Calculated properties

compound & symmetry & method & remark & result \\
\hline
Sr3CaRh6Mg2 & R3m & TPSS & doubtful: the average over energy may be far from the value at the Fermi level itself, and can even change the other way & electronic DOS in a window of about ±0.4 eV centered on the Fermi energy 0.918 states/eV per atom \\
Ru$_4$Zn$_3$NiP$_4$ & P$\bar{4}$3m & DFT-LDA & doubtful & electronic DOS in a window of about ±0.4 eV centered on the Fermi energy 0.548 states/eV per atom \\
In$_5$Al$_3$N$_4$Sb$_4$ & R3m & GGA-PBEsol & - & electronic DOS in a window of about ±0.4 eV centered on the Fermi energy 0.319 states/eV per atom \\
Ti$_8$Mo$_2$CoNi & I4/mmm & HSE06 hybrid DFT & - & electronic DOS in a window of about ±0.4 eV centered on the Fermi energy 1.075 states/eV per atom \\
V3PdAu & Fmm2 & GGA-PBEsol & doubtful: it relaxed to a cell whose proportions differ from the given one's by over 8% & electronic DOS in a window of about ±0.4 eV centered on the Fermi energy 0.847 states/eV per atom; highest phonon frequency at q = 0 for the cell used in the calculation 320.1 cm-1 \\
Nb$_3$CuRh$_2$ & C2/m & r2SCAN meta-GGA & - & electronic DOS in a window of about ±0.4 eV centered on the Fermi energy 0.834 states/eV per atom; highest phonon frequency at q = 0 for the cell used in the calculation 258.1 cm-1; mixing enthalpy with respect to P2/m NbRh and P2/m NbCu -3.074 meV per atom \\
La$_2$Cr$_4$Si$_3$GeC$_2$ & I4mm & r2SCAN meta-GGA & - & electronic DOS in a window of about ±0.4 eV centered on the Fermi energy 0.466 states/eV per atom; spin polarization near the Fermi level 5.35 %; maximum site-projected spin moment 1.748 Bohr magnetons \\
BaSrAu$_2$Sn & C2 & HSE06 hybrid DFT & - & electronic DOS in a window of about ±0.4 eV centered on the Fermi energy 0.265 states/eV per atom; highest phonon frequency at q = 0 for the cell used in the calculation 118.2 cm-1; mixing enthalpy with respect to Immm Ba$_2$Au$_2$Sn and Immm Sr$_2$Au$_2$Sn 9.631 meV per atom \\